Calculations on Ta in place of one Ru atom 0.7 Å below the Ru(10-10) surface with BEEF-vdW on rescaled rev-vdW-DF2 geometries (remark: the same calculation in rev-vdW-DF2 missed its lab check on pure metals) yield a Ta_Ru defect formation energy with chemical potentials from solid Ta and solid Ru of -1.15 eV and a seg. energy (ref. like site at depth 4.6 Å, negative favors this site) of -0.36 eV.
Calculations on P42/nmc tetragonal HfO2, Dy on 18.8% of cation sites, compensating O vacancies on 4.69% of O sites (stress-free, one quasi-random Hf26Dy6O61 cell) with r²SCAN+rVV10 (remark: not checked against measurements; the tetragonal cell is distorted, and is tetragonal only on average; nearer to cubic than to tetragonal; 4f levels left out) yield a calculated band gap (counting any defect levels) of 4.67 eV.
With r2SCAN meta-GGA, we obtain for an interstitial F atom (F_i) in GaN (charge -1, C3v symmetry, local vibrational mode: the 3rd highest of 4 found about its light atoms, 2-fold degenerate, in a phonon gap) (remark: its lab check passed, but had no case like this; further local modes may be missing) a harmonic frequency of 409 1/cm.
With r²SCAN-D4//ωB97X-D3(BJ), we obtain for gaseous LiH (name: lithium hydride) (remark: not checked against measurements; more diffuse functions might bind the anion more) an E(neutral) − E(anion) at the anion's equilibrium geometry of 0.39 eV.
Calculations on an adlayer of acac on Al-terminated θ-CuAl2(001) (1.46 nm² cell, acac: acetylacetonate) with r²SCAN+rVV10//rev-vdW-DF2 (remark: not checked against measurements; the surface itself rearranges; lies above a mixture of thinner and denser layers in rev-vdW-DF2; may be too high, as it was run without spin) yield a ΔE_f per adsorbate at θ = 2.1 nm⁻² (ref. CH4(g), H2O(g), H2(g)) of 3.04 eV.
With transition-state theory on rev-vdW-DF2//r²SCAN+rVV10, we obtain for the etch step *Al + *OH + HCl(g) → *Al-Cl + H2O(g) (HCl turning OH into H2O; once the site has reacted with 1 HCl) on clean α-Al2O3(0001) (1.37 nm² cell) (remark: not checked against measurements; a barrierless path may exist; the barrier may be largely the molecule's release from another site; the products lie above the transition state) a log10 of the rate in s⁻¹ at which a free site reacts over the barrier with the gas at 1 Torr, 600 °C of 4.0, a log10 of the rate coefficient in s⁻¹ for crossing the activation barrier from the adsorbed state, 25 °C of 4.3, a log10 of the rate coefficient in s⁻¹ for crossing the activation barrier from the adsorbed state, 250 °C of 7.8 and a log10 of the rate coefficient in s⁻¹ for crossing the activation barrier from the adsorbed state, 600 °C of 9.6.
With RPBE//r²SCAN+rVV10, we obtain for the etch step (*N)3SiF + HF(g) + H2O(g) → (*N)2SiF2 + *NH + H2O(g) (HF breaking the Si-N back bond, with H2O as the proton's relay) on amorphous Si3N4 with 4.3 F and 4.3 NH per nm² (at the Si that starts bonded to F at 1.58, N at 1.73, N at 1.77 and N at 1.80 Å, whose 1.77 Å bond breaks, 1.16 nm² cell) (remark: r2SCAN+rVV10 missed its lab check on barriers; its edge-sharing tetrahedra may be unusually reactive; one patch of a glass that a learned potential made; one site of one small amorphous model; the surface is metastable, as it has a lower form) a forward barrier from the adsorbed state of 1.38 eV, a TS energy relative to isolated reactants of 0.76 eV and a reverse barrier height measured from the adsorbed product state of 1.06 eV.
With r2SCAN meta-GGA, we obtain for an O vacancy holding one H in amorphous InGaZnO4 (cooled at 270 K/ps) (charge -1, with H bonded to Zn at 1.66 Å, Ga at 1.72 Å, and 2.44 Å from the nearest O) (remark: a learned potential made the glass; this method's wavenumbers just missed their lab check) a highest H vibrational frequency in the harmonic approximation of 1726 1/cm and a Q_B(H) of -0.45 e.
Calculations on outward diffusion of H at the Ir(111) surface (1.7 H atoms/nm², from its most stable site up to 2.15 Å deep to that on the surface) with BEEF-vdW on rescaled rev-vdW-DF2 geometries yield a ZPE-uncorrected overall barrier of 0.04 eV.
With ωB97M-V/SMD//B3LYP-D4, we obtain for the intermediate in the aqueous oxidation of the Si-Si bond of SiH2(OH)-Si(SiH3)2GeH3 (a cluster model of SiGe) by peracetic acid (3 further explicit waters, etchant at 1 mol/L, multistep oxidation; at this point: adduct) a Wiberg bond index of the Si–Si bond to the leaving group of 0.84, a net atomic charge of the silicon centre from intrinsic atomic orbitals of 0.97 e and an IAO partial charge of the leaving silicon atom of -0.19 e.
With ωB97M-V//ωB97X-D3(BJ), we obtain for the gas-phase ion-pair formation e⁻ + WF5(OEt) → WF4(OEt)⁺ + F⁻ + e⁻ (remark: not checked against measurements) a thermochemical reaction threshold ΔE(0 K) of 9.38 eV.
Calculations on the Si3H8/WSi2(112) adsorption system (tetragonal phase, Si-terminated, 9.6 Si/nm² preadsorbed) (1.24 nm² cell) with rev-vdW-DF2 yield a sum of net atomic Bader charges over the adsorbate of -0.06 e, an adsorption-induced work function change of -0.16 eV and a highest unscaled harmonic adsorbate frequency ω_max of 2159 1/cm.
With HSE06 hybrid DFT, we obtain for a regular O atom near the interface of amorphous Al2O3 on amorphous In3GaZn2O8 (1.4 Å into the amorphous Al2O3 from interface 2, total charge +1, reaction: O-H → H on another O, sought towards the channel's middle) (remark: one path at one site in one model; not checked against measurements) an E_a,fwd of 0.71 eV, a reverse energy barrier of 2.02 eV and an E_FS − E_IS of -1.31 eV.
With r²SCAN+rVV10, we obtain for Fe adatom on a free-standing 1T-HfSe2 monolayer with a nearest-neighbour Se divacancy across the layer, one vacancy in the top and one in the bottom face (where it lands) (remark: the spin state depends on the k-mesh) a Fe magnetic moment (Hirshfeld) of 2.49 Bohr magnetons and a net spin magnetization of 0 Bohr magnetons.
With r2SCAN meta-GGA, we obtain for CaIn in I4/mmm, #139 an a-axis lattice constant of 7.340 Å and a c of 8.387 Å.
With r²SCAN+rVV10, we obtain for one NO molecule on free-standing monolayer h-BN with a triangular nine-atom hole (six B and three N) whose 9 rim atoms each carry one H (at the transition state for passing through) a COM–sheet midplane separation of 0.58 Å, an in-plane distance from the molecule's centre of mass to the defect centre of 0.55 Å, an angle between the line from the molecule's N to its O and the normal that points away from the sheet of 149 degrees, a net molecular charge (Bader) of -0.03 e, a nearest N–H distance (N in the molecule, H in the sheet) of 2.18 Å and a nearest O–H distance (O in the molecule, H in the sheet) of 2.17 Å.
With PW6B95-D3(BJ)//ωB97X-D3(BJ), we obtain for the gas-phase insertion TiCpCl3 + SiH2 → Ti(SiH2Cl)CpCl2 (remark: the same calculation in ωB97M-V missed its lab check on transition metals' reaction enthalpies) a reaction enthalpy ΔH_r (298 K) of -196.1 kJ mol⁻¹.
Calculations on an In atom (with a share of the trapped electrons; neighbours O at 2.10, 2.23, 2.36 and 2.37 Å; nearest metal Zn at 2.81 Å; 5.36 Å from the defect) at interstitial H (charge -1; as a hydroxyl; nearest metals Ga at 2.5 Å, Ga at 2.6 Å, Zn at 2.7 Å, Zn at 2.7 Å and Zn at 3.0 Å) in In-Ga-Zn oxide (amorphous, 2:1:2 metal atomic ratio) with LAK ΔSCF on r²SCAN geometries (remark: not checked against measurements; a learned potential made the glass; it may ionize in a larger cell; metals trap two of the electrons, and in HSE06 such forms are almost never as stable as charge +1; includes a lasting rearrangement of the glass; without the cell's charged background, about 0.2 eV higher per unit of positive charge) yield an In 3d XPS binding energy shift vs. the mean over In atoms in the defect-free film of -0.57 eV.
With rev-vdW-DF2//r²SCAN+rVV10, we obtain for the removal of one surface atom as Ti(g) on TiN(111), with a full layer of O in the places of the next N (0.93 nm² cell) (remark: not checked against measurements; an upper bound) a ΔE_rem (minimum over sites found, any ligands supplied by the surface) of 9.11 eV.
With HSE06 on r²SCAN geometries, we obtain for an O atom (bonded to 1 In, 1 Ga and 1 Zn; 2.85 Å from the defect) at interstitial H (charge -1; as a hydroxyl; nearest metals Zn at 2.3 Å, In at 2.5 Å, Ga at 2.6 Å, In at 2.8 Å and In at 3.4 Å) in In-Ga-Zn oxide (amorphous, 3:2:1 metal atomic ratio) (remark: such values missed their lab check; a learned potential made the glass; it may ionize in a larger cell; metals trap two of the electrons, and in HSE06 such forms are almost never as stable as charge +1) a ¹⁷O quadrupole coupling C_Q (eQV_zz/h) of 4.39 MHz.
With r2SCAN meta-GGA, we obtain for an O vacancy with 2 N in place of 2 O beside it near the interface of amorphous Al2O3 on amorphous InGaZnO4 (5.1 Å into the amorphous Al2O3 from interface 1) (remark: one site in one model; the glass itself may hold the carrier; the defect moves or rebonds away from this site; includes a wider rearrangement of the stack; the same calculation in HSE06 missed its lab check) a (+2/0) charge transition level above the VBM of amorphous InGaZnO4 of 1.25 eV.
With r²SCAN+rVV10, we obtain for an In atom (in ClIn; bonded to Cl, and to 2 Ru of the surface) of reacted InCl3 (split into ClIn (on Ru) and 2 × Cl (on Al and Ru)) on bare RuAl(110) (coverage 1.00 per nm²) (remark: other products may be lower) an In–Cl bond length of 2.56 Å, a shortest In–Ru bond length to the surface of 2.59 Å, a longest adsorbate–surface In–Ru bond of 3.24 Å and a height above the topmost non-hydrogen atom of the adsorbate-free surface of 2.4 Å.
With r²SCAN+rVV10, we obtain for free-standing TiO2 in the rutile structure (P42/mnm, (100) slab, thickness = 6 cation layers) (2×2 cell, with 3 H2O taken up on each face per 54 Å² cell) (remark: not checked against measurements; sensitive to the arrangement of H) an abs. face-to-face vacuum-level offset of 0.00 eV and an ionization energy shift with respect to the bare film (referenced to the bulk band edge, average of both faces) of -1.16 eV.
With RPBE//r²SCAN+rVV10, we obtain for the reaction NH3(g) → NH2* + H* (dissociative adsorption) at neighbouring atoms of two dimers in one row (bare Si and bare Si) on bare silicon (001) wafer surface, 2×1 reconstructed (2.36 nm² cell) (remark: r2SCAN+rVV10 missed its lab check on barriers; the path was followed in a higher electronic state) an E_a (relative to the adsorbed state) of 1.05 eV, an E_TS relative to separated reactants of -0.04 eV and a barrier for the reverse reaction of 1.37 eV.
Calculations on a single Mn atom adsorbed on monolayer MoS2 with r²SCAN+rVV10 (remark: this method missed its lab check on barriers; functionals disagree on its spin) yield a hopping barrier along the easiest diffusion direction of 0.216 eV.
Calculations on a Ga atom (with a share of the trapped electrons; neighbours O at 1.92, 2.07 and 2.16 Å; H at 1.70 Å; nearest metal Ga at 2.54 Å; 1.17 Å from the defect) at an O vacancy holding one H (charge -1; as H on metal; the missing O was bonded to 2 Ga and 1 Zn; nearest metals Ga at 1.2 Å, Ga at 1.8 Å, Zn at 2.5 Å, Ga at 3.3 Å and Ga at 3.3 Å) in amorphous Ga-Zn oxide (Ga:Zn = 5:1) with r2SCAN meta-GGA (remark: a learned potential made the glass; metals trap two of the electrons, and in HSE06 such forms are almost never as stable as charge +1) yield an increase in s-electron count within the atomic sphere relative to the same atom without the defect of 0.10.
With scalar-relativistic r²SCAN, we obtain for an isolated Te⁰–Xe⁰ atom pair (lowest electronic state found) a ΔE from the lowest to the next-lowest electronic configuration found at R = 0.35 Å of 0.85 eV, a ΔE from the lowest to the next-lowest electronic configuration found at R = 0.4 Å of 0.58 eV, a ΔE from the lowest to the next-lowest electronic configuration found at R = 0.6 Å of 0.35 eV, a ΔE from the lowest to the next-lowest electronic configuration found at R = 0.7 Å of 0.78 eV, a ΔE from the lowest to the next-lowest electronic configuration found at R = 0.8 Å of 0.38 eV and a ΔE from the lowest to the next-lowest electronic configuration found at R = 0.9 Å of 0.12 eV.
Calculations on the reaction Zn(CH3)2(g) → ZnCH3* + CH3* (dissociative adsorption) at the two atoms of one dimer (bare As and bare As) on clean GaAs(001) with the β2(2×4) reconstruction (the dimer is a top one, 2.55 nm² cell) with r²SCAN+rVV10 yield a transition-state interatomic distance of the Zn–As bond made in the reaction of 2.40 Å, a transition-state interatomic distance of the C–As bond made in the reaction of 2.31 Å, a R(Zn-C) in the transition-state geometry, bond broken of 2.29 Å and a minimum possible magnitude of the imaginary frequency at the saddle point of 178 1/cm.
With CCSD(T)//PBE0-D3(BJ), we obtain for the gas-phase reaction Ga(iPr)3 + H2O → Ga(iPr)2(OH) + C3H8 (remark: not checked against measurements; the barrier from the reactants' complex may be much higher) a single-step enthalpy barrier at 298 K from separated reactants of 41.5 kJ mol⁻¹.
Calculations on Al(CH3CH(CH2)CH3)2F(ad) → Al(CH3CH(CH2)CH3)F(ad) + CH3CH(CH2)CH3(ad) on RhAl(110) (Al/Rh-terminated) with RPBE//rev-vdW-DF2 (remark: this method puts whole depositions too far uphill) yield an energy of reaction with all species adsorbed separately of -0.37 eV.
With HSE06 hybrid DFT, we obtain for Sn substituting for Zn, with H added, near the a-Al2O3/a-InGaZn4O7 interface (0.3 Å into the amorphous InGaZn4O7 from interface 1) (remark: one site in one model) a spin-only total magnetic moment of the supercell, charge state +2 of 1 Bohr magnetons and a Hirshfeld spin on the main spin-bearing atom, Sn, q = +2 of 0.40 Bohr magnetons.
With r²SCAN+rVV10, we obtain for monoclinic (P21/c) Hf0.5Zr0.5O2 with Lu on 18.8% of the cation sites and compensating vacancies on 4.69% of the O sites (stress-free, one quasi-random Hf13Zr13Lu6O61 cell) (remark: not checked against measurements; the polar phase is strongly distorted; the monoclinic phase is strongly distorted) a ΔE vs. Pca2_1 of -16.8 meV per formula unit.